Simulation summary

Compound  Symmetry  Case  Theory  Result  experiment
(10-1) Sn4Ge4SeS7 surface  P21  -  r²SCAN+rVV10  surface energy 0.48 J/m^2  -
magnesium cadmium selenide Mg3Cd5Se16  R-3  temperature: 300  r²SCAN+rVV10  r2SCAN Boltzmann-transport lattice thermal conductivity κ_l along the best-conducting direction at 300 K 1.52 W/(m·K); direction-averaged phonon thermal conductivity of the isotopically pure crystal at 300 K from the Boltzmann transport equation with r2SCAN 1.51 W/(m·K); 4ph scattering rate Γ_4ph normalised by the total rate for heat-carrying modes at 300 K (BTE with r2SCAN force constants) 9.1 %; phonon mean free path at 50% cumulative lattice thermal conductivity at 300 K (BTE, r2SCAN) 39.2 nm; lattice thermal conductivity along the a axis at 300 K from the Boltzmann transport equation with r2SCAN 1.48 W/(m·K); κ_lat,b (300 K, BTE, r2SCAN) 1.48 W/(m·K)  -
WC-type ZrS  -  -  DFT (r2SCAN)  elastic shear modulus 92 GPa; Young's modulus of elasticity 229 GPa  -
Rb2TeS2  Cmc21  -  r²SCAN+rVV10  bulk elastic modulus 20 GPa  -
V4SiC2  Cmcm  -  DFT (r2SCAN)  atomic volume 10.8 Å^3/atom  -
Ca4AcIr  I4/m  -  DFT (r2SCAN)  mean imaginary relative permittivity ε″ due to interband transitions in the 800–2500 nm range 31.1; ⟨σ_abs⟩/V over the 700–1350 nm band for a small sphere in H₂O 6.0 μm² per μm³; ⟨σ_abs⟩/V over the 400–700 nm band for a small sphere in H₂O 39.6 μm² per μm³  -
Sc2RhIr intermetallic  P4/mmm  -  DFT (PBEsol)  theoretical density 9.87 g/cm³; formation energy with respect to competing phases 7 meV atom⁻¹; density of states at the Fermi energy 0.29 per eV per atom  -
GdFeO3-type YTiO3  -  -  r²SCAN+U  bulk elastic modulus 188 GPa  bulk modulus = 163 GPa (GdFeO3-type perovskite, isothermal, from high-pressure compression)
lithium tantalum oxide Li4Ta2O7  P-1  -  HSE06, on the structure from r²SCAN, of the electrons alone, at long wavelengths  birefringence Δn calculated with HSE06 0.219; HSE06 refractive index 1.869  -
AgMgF5  C2/c  anion: F  DFT (r2SCAN)  hydrolysis reaction energy ΔE for HF generation -2.67 eV per H₂O  -
Na2LaAg(BO3)2  P21/c  -  Boltzmann equation in r²SCAN  mean relative phonon linewidth at 300 K (r2SCAN) 10.0 %  -
La5Co3NbO13  P21  -  r²SCAN+U  computed smallest valence-to-conduction band separation at the same k-point 2.15 eV  -